Computed values

## m-Hf0.5Zr0.5O2 (001) slab in vacuum (P21/c, 6 cation layers), Hf and Zr in alternate planes, with 1 × (O replaced by 2 Cl) on each face per 27 Å² cell
HSE06 on r2SCAN+rVV10 geometries results
remark: not checked against measurements; the k-mesh can miss a band edge
surface ionization potential on the side where the vacuum level lies higher: 9.03 eV
surface ionization potential on the side where the vacuum level lies lower: 8.59 eV
EA (higher-vacuum-level surface): 4.19 eV
lower-vacuum-level-side electron affinity: 3.76 eV
calculated VBM–CBM gap (counting any surface states): 4.84 eV

## freestanding HfO2 membrane with (111) faces and 5 cation layers, derived from the polar oIII polymorph (Pca2_1), polar axis c, with 1 × (O added as a peroxide) on each face per 45 Å² cell
one-shot HSE06 on r2SCAN+rVV10 orbitals and geometries results
remark: this method missed its lab check; the k-mesh can miss a band edge
bulk-based ionization potential (IP) of the positive polar face: 7.19 eV
IP (bulk VBM, P⁻ surface): 9.70 eV

## a free-standing (010) film of 6 cation layers cut from polar orthorhombic (Pca21) ZrO2, polar axis c, with 2 HCl taken up on each face per 27 Å² cell
one-shot HSE06 on r2SCAN+rVV10 orbitals and geometries results
remark: not checked against measurements; sensitive to the arrangement of H; the k-mesh can miss a band edge
ionisation energy (mean of both faces): 8.71 eV
χ (mean of both faces): 3.86 eV
calculated VBM–CBM gap (counting any surface states): 4.86 eV